With PET-MAD-S 1.6 (machine-learned potential), we obtain for tantalum incorporated on the niobium sublattice (TaNb) (site 2 of 2) in MoN2Nb (P3m1) (1 in every 8 substituted) a ΔE_sub of 0.11 eV. With PBE, we obtain for titanium incorporated on the tantalum sublattice (TiTa) in C2TaZr (R-3m) (1 in every 7 substituted) a ΔE_sub of -0.33 eV. Calculations on Ga substituting for Cd in Cd4Se3S (P-43m) (1 in 16) with PBEsol (remark: doubtful) yield a ΔE_sub of 0.60 eV. Calculations on arsenic incorporated on the germanium sublattice (AsGe) in wurtzite Si0.5Ge0.5 (1 in every 18 substituted) with r²SCAN yield a ΔE_sub of 0.64 eV. With MACE-MPA-0 (machine-learned potential), we obtain for calcium incorporated on the strontium sublattice (CaSr) in SrRuO3 (SRO) (Imma) (1 in every 6 substituted) a ΔE_sub of -0.03 eV. Calculations on arsenic incorporated on the selenium sublattice (AsSe) in ordered CdSe0.5Te0.5 (R3m) (1 in every 7 substituted) with PBE yield a ΔE_sub of 1.75 eV. With PBE, we obtain for cadmium incorporated on the gallium sublattice (CdGa) in ordered ScIn0.5Ga0.5O3 (R3) (1 in every 4 substituted) a ΔE_sub of 3.70 eV. With PBE, we obtain for bismuth incorporated on the tin sublattice (BiSn) (next to 6 Se) in Pb4S2Se5Sn3 (C2) (1 in every 6 substituted) (remark: doubtful) a ΔE_sub of 0.51 eV. With WC, we obtain for bromine incorporated on the oxygen sublattice (BrO) (site 3 of 4) in MoO9Re2 (Cmmm) (1 in every 18 substituted) (remark: doubtful: it includes the strain energy of another functional's geometry) a ΔE_sub of 5.50 eV. Calculations on lead incorporated on the scandium sublattice (PbSc) in CuSScTe (Pmm2) (1 in every 8 substituted) with PBEsol yield a ΔE_sub of 4.19 eV. Calculations on indium incorporated on the germanium sublattice (InGe) in GeSiW (I4mm) (1 in every 9 substituted) with vdW-DF-C09 (remark: doubtful: it includes the strain energy of another functional's geometry) yield a ΔE_sub of 1.31 eV. With PW91, we obtain for arsenic incorporated on the phosphorus sublattice (AsP) (site 2 of 3) in ordered In0.5Al0.5P0.75Sb0.25 (Pm) (1 in every 12 substituted) (remark: doubtful: it includes the strain energy of another functional's geometry) a ΔE_sub of 0.10 eV. Calculations on P substituting for S in Cd2SSe (P3m1) (1 in 9) with revPBE+D3(BJ) (remark: doubtful: it includes the strain energy of another functional's geometry) yield a ΔE_sub of 2.64 eV. Calculations on silicon incorporated on the aluminum sublattice (SiAl) (site 1 of 5) in ordered AlAs0.8Sb0.2 (R3m) (1 in every 20 substituted) with PET-OMat-S (machine-learned potential) yield a ΔE_sub of 1.41 eV. Calculations on silver incorporated on the rhodium sublattice (AgRh) in Co3RhSi4 (R3) (+1.6% biaxial strain in the (0001) plane (cubic {111}), 1 in 4 substituted) with PBEsol (remark: doubtful: it includes the strain energy of another functional's geometry) yield a ΔE_sub of 3.02 eV. With LDA, we obtain for tellurium incorporated on the chlorine sublattice (TeCl) in TlCl (thallium chloride) (Cmcm) (1 in every 12 substituted) (remark: doubtful: it includes the strain energy of another functional's geometry) a ΔE_sub of 2.92 eV. Calculations on antimony incorporated on the sulfur sublattice (SbS) (site 1 of 3) in MoS3SeTa (P3m1) (1 in every 12 substituted) with PET-MAD-S 1.6 (machine-learned potential) (remark: doubtful: it includes the strain energy of another functional's geometry) yield a ΔE_sub of 2.73 eV. With PET-OMat-S (machine-learned potential), we obtain for phosphorus incorporated on the sulfur sublattice (PS) (next to 2 Nb and 1 W) in NbS2Se2W (Cm) (1 in every 12 substituted) (remark: doubtful: it includes the strain energy of another functional's geometry) a ΔE_sub of 1.87 eV. Calculations on Bi substituting for Si (site 2 of 4) in GeSi4C5 (P3m1) (1 in 16) with optB86b-vdW (remark: doubtful: it includes the strain energy of another functional's geometry) yield a ΔE_sub of 6.05 eV. Calculations on Na substituting for Sr in SrGaGeH (P3m1) (1 in 9) with PBEsol yield a ΔE_sub of 2.14 eV. With r2SCAN+D3(BJ), we obtain for vanadium incorporated on the titanium sublattice in ordered Hf0.5Ti0.5O2 (I-4m2) (1 in every 5 substituted) a ΔE_sub of 2.82 eV. With r2SCAN+rVV10, we obtain for Ge substituting for Al (next to 3 Al and 11 Li) in Li5Al4 (C2/m) (1 in 32) a ΔE_sub of -0.40 eV. With r2SCAN+SOC, we obtain for cadmium incorporated on the indium sublattice (CdIn) (next to 6 Sb) in InSb (indium antimonide) (Cmcm) (1 in every 12 substituted) (remark: doubtful: it includes the strain energy of another functional's geometry) a ΔE_sub of 0.16 eV. With MACE-MPA-0+D3(BJ) (machine-learned potential), we obtain for lanthanum incorporated on the scandium sublattice (LaSc) in AgP2S6Sc (P-31c) (1 in every 4 substituted) a ΔE_sub of -0.16 eV. With LDA, we obtain for cadmium incorporated on the mercury sublattice (CdHg) in Br4Cu2Hg (I-42m) (1 in every 5 substituted) a ΔE_sub of -0.95 eV. With PBE+D3(BJ), we obtain for indium incorporated on the tin sublattice (InSn) in Se6Sn2Ti (P-3m1) (1 in every 8 substituted) a ΔE_sub of 0.30 eV. Calculations on I substituting for Te in a sheet of BiSbSe2Te (1 in 7) with SevenNet-l3i5+D3(BJ) (machine-learned potential) yield a ΔE_sub of -0.59 eV. With PET-OMat-S (machine-learned potential), we obtain for antimony incorporated on the germanium sublattice (SbGe) in GeSi5 (P-1) (1 in every 4 substituted) a ΔE_sub of 0.92 eV. Calculations on Cu substituting for Ni in MnNiF4 (Cmmm) (1 in 4) with PBEsol yield a ΔE_sub of 0.27 eV. Calculations on molybdenum incorporated on the niobium sublattice (MoNb) in rock-salt niobium carbide (1 in every 16 substituted) with PBEsol yield a ΔE_sub of 1.36 eV. Calculations on Sn substituting for In in Nb3In (Pm-3n) (1 in 8) with PET-OMAD-S (machine-learned potential) yield a ΔE_sub of -0.83 eV. Calculations on cadmium incorporated on the gallium sublattice (CdGa) in BaCuGaP2 (I-4m2) (1 in every 5 substituted) with PBE yield a ΔE_sub of 0.37 eV.